| crystal | space group | system | method | remark | ionization energy [eV] | measured |
|---|---|---|---|---|---|---|
| Hg3ZnS4 (010) surface | No. 8 | d_slab = 10.1 Å | HSE06 | - | 6.2 | - |
| HgSe (001) surface | No. 59 | d_slab = 6.4 Å | PBEsol+D3 | - | 4.7 | HgSe (F-43m): ionisation energy 5.8 eV (photoelectric threshold) |
| BaZrO3 | R-3c | (11-20) surface, 5.9 Å film | HSE06 | - | 5.7 | - |
| Cs2MnBr6 (111) surface | No. 225 | d_slab = 12.2 Å | r2SCAN | - | 6.2 | - |
| FeCr2Se4 (010) surface | No. 12 | d_slab = 9.0 Å | HSE06 | - | 5.5 | - |
| Cd3O2Cl2 | P21/c | (010) surface, 10.1 Å film | r²SCAN+D4 | - | 6.4 | - |
| Zr2Se (11-20) surface | No. 194 | d_slab = 3.5 Å | HSE06 | - | 4.4 | - |
| Al2BPAs2 (11-20) surface | No. 156 | d_slab = 5.6 Å | PBEsol | - | 4.8 | - |
| CsCrTe2 (11-20) surface | No. 166 | d_slab = 8.3 Å | r²SCAN+rVV10 | - | 3.5 | - |
| KNa4I5 (100) surface | No. 71 | d_slab = 6.9 Å | PBEsol | - | 5.3 | - |
| InAl4As4Sb (11-20) surface | No. 160 | d_slab = 4.1 Å | HSE06 | - | 5.9 | - |
| Pb5Se2Te3 (100) surface | No. 71 | d_slab = 6.7 Å | WC | doubtful: the cells may differ in a second way, such as a distortion that only some of them made, so their differences needn't come from the stated change | 4.6 | - |
| Ag2HgGeSSe3 (010) surface | No. 8 | d_slab = 8.3 Å | HSE06 | - | 6.5 | - |
| K2HOBr (010) surface | No. 11 | d_slab = 6.3 Å | HISS | - | 6.2 | - |
| ZrSe2I2 | No. 12 | two-dimensional crystal, 4 monolayers | HSE03+SOC | - | 6.0 | - |
| Y2V2O7 | C2/m | (110) surface, 10.7 Å film | PBEsol | - | 3.1 | - |
| BaH4O2Br2 (001) surface | No. 15 | d_slab = 7.6 Å | HSE12s | - | 7.3 | - |
| MgCd2STe2 (11-20) surface | No. 156 | d_slab = 4.4 Å | HSEsol | - | 6.4 | - |
| CaGaI3 | C2/m | (110) surface, 19.4 Å film | HSEsol | - | 6.3 | - |
| SrCaI4 | P2/m | sheet, 1 layer | PBEsol+D3 | - | 6.8 | - |
| GaAl4N5 (100) surface | No. 82 | d_slab = 3.5 Å | HSE06 | - | 6.2 | - |
| HfPt3Se8 | No. 12 | two-dimensional crystal, 1-layer-thick film | rVV10 | - | 5.4 | - |
| AgCl | P42/mnm | (100) surface, 14.1 Å film | mTASK | - | 5.8 | AgCl (Fm-3m): ionisation energy 6 eV (photoemission threshold) |
| TlCdBr3 (010) surface | No. 62 | d_slab = 6.1 Å | PBEsol | - | 6.7 | - |